reaction Ru(EtCp)(dmpd)* → Ru(EtCp)* + dmpd* on Ru(0001) precovered with 5.0 H per nm², 1.59 nm² cell, dmpd: 2,4-dimethylpentadienyl
functional: harmonic transition-state theory on r2SCAN+rVV10//rev-vdW-DF2
remark: the same calculation in rev-vdW-DF2 missed its lab check on clean surfaces' barriers; the search may have missed a lower arrangement of the layer; any barrier to entering the layer is left out; DFT didn't follow the whole path; may be too fast, as any rise to the separated fragments isn't counted
log10 of the reactive sticking probability at 300 °C, assuming no blocking by the layer: 0.0

non-crystalline In–Ga–Zn oxide with [In]:[Ga]:[Zn] = 5:1:3, Ga atom (bonded to 5 O; 3.11 Å from the defect) at an O vacancy (charge +2; the missing O was bonded to 3 In; nearest metals In at 2.1 Å, In at 2.4 Å, In at 2.5 Å, Ga at 3.1 Å and Zn at 3.5 Å)
functional: HSE06 on r2SCAN geometries
remark: such values missed their lab check; a learned potential made the glass
nuclear quadrupole coupling constant C_Q of ⁷¹Ga: -11.5 MHz

bare W(110), C atom (in CH3Al; bonded to 3 H and Al) of reacted AlMe3 (split into CH3Al (on W) and 2 × CH3 (on W)), coverage 0.88 per nm²
functional: r2SCAN ΔSCF on r2SCAN+rVV10 geometries
remark: its lab check passed, but had no case like this; other products may be lower
C 1s binding energy (referenced to the Fermi level, calibrated to one measured line): 283.42 eV

clean Si(001)-2×1, band of the antisymmetric Si-H stretch of SiH2 bonded to C and Ge (one mode per cell) at the reacting site after the step SiH3CH3(g) → SiH2CH3* + H* (at neighbouring atoms of two dimers in one row (bare Si and bare Ge)), 2.4 nm² cell
functional: rev-vdW-DF2
remark: not checked against measurements; the product may have lower forms
IR band intensity per simulation cell (electric field along the surface normal): 3.2 km/mol

amorphous In-Ga-Zn oxide (In:Ga:Zn = 2:1:3), Zn atom (bonded to 5 O; 3.05 Å from the defect) at interstitial H (charge -1; as H on metal; nearest metals Zn at 1.6 Å, Zn at 1.9 Å, Zn at 2.8 Å, Zn at 3.0 Å and In at 3.1 Å)
functional: r2SCAN
remark: not checked against measurements; a learned potential made the glass; the structure isn't a minimum in HSE06; usually not the lowest form at this charge; without the cell's charged background, about 0.2 eV higher per unit of positive charge; with the core hole its sign may differ
initial-state Zn 1s core-level shift (CLS) from the mean Zn binding energy in the defect-free film: 0.33 eV
initial-state Zn 1s core-level binding energy shift relative to the same atom in the defect-free structure: 0.12 eV

adsorbate-free Cu (111) facet, N atom (in C6H15InN; bonded to 3 C, and to Cu of the surface) of reacted (3-dimethylaminopropyl)dimethylindium (split into C6H15InN (on Cu) and CH3 (on Cu)), θ = 1.14 nm⁻²
functional: RPBE ΔSCF on r2SCAN+rVV10 geometries
remark: its lab check passed, but had no case like this; other products may be lower
N 1s binding energy (referenced to the Fermi level, calibrated to one measured line): 399.84 eV

the gas-phase dissociation RuCpCl → RuCp + Cl
functional: ωB97M-V//ωB97X-D3(BJ)
remark: not checked against measurements
bond strength (BDE, 0 K): 4.85 eV

a-SiO2 (4.1 OH/nm²), tricarbonyl(2,3-dimethylbutadiene)ruthenium adsorbed on a full inhibitor layer of (dimethylamino)trimethylsilane (bound by SiMe3(NMe2) + H* → SiC3H9* + C2H7N; 2.8 per nm²), less one molecule per cell,, 1.45 nm² supercell
functional: HSE06-D3(BJ)//r2SCAN+rVV10
remark: not checked against measurements; one patch of a glass that a learned potential made; the slab has a lower form
ΔE_ads for the molecularly adsorbed state (negative = stable): -0.70 eV

Al–O bond cleavage in Al(OH)2(H2O)-OAl(OH)2(H2O) (a cluster model of Al2O3) by HCl in aqueous solution, with 3 extra waters treated explicitly, 1 mol L⁻¹ preassembled etchant, metal first coordinates the incoming group
functional: LC-ωPBE-D3(BJ)/SMD//B3LYP-D4
remark: this method missed its lab check; the metal has fewer neighbors than in many solids, so may react far more easily than its film; the metal may hold too few waters; ωB97M-V's barriers on metals are below measured ones; forms with a further bridge, which can be much lower, were left out
ΔG‡ at 25 °C (maximum rise in G from the reactants or any prior minimum): 57.9 kJ mol⁻¹
base-10 logarithm of the per-bond Eyring rate in s⁻¹ at 25 °C and a pre-associated etchant concentration of 1 mol L⁻¹: 2.7

vapor-phase elimination of atomic H from CHF2I to give CF2I
functional: ωB97M-V//ωB97X-D3(BJ)
remark: not checked against measurements
bond strength (BDE, 0 K): 4.17 eV

the reaction N2* → 2 N* on Si-terminated PtSi(011) (axes b < a < c)
functional: harmonic transition-state theory on rev-vdW-DF2
remark: this method missed its lab check on barriers; a structure isn't fully relaxed; the surface itself rearranges; a much lower path may exist
log10(k1/s⁻¹), forward step, T = 200 °C: -24.1
log10(k1/s⁻¹), forward step, T = 300 °C: -18.3
log10(k1/s⁻¹), forward step, T = 400 °C: -14.2
log10 of the reactive sticking coefficient at 300 °C: -30.6

wurtzite gallium nitride (P6_3mc), gallium–nitrogen divacancy, total magnetic moment 0 μB for q = 0 and 1 μB for q = -1
functional: HSE06
remark: a lower electronic state was found; such energies were too low in their lab check
vertical photoluminescence energy for electron capture at charge 0: 0.34 eV
vertical photoionization energy for hole emission from charge state 0: 2.88 eV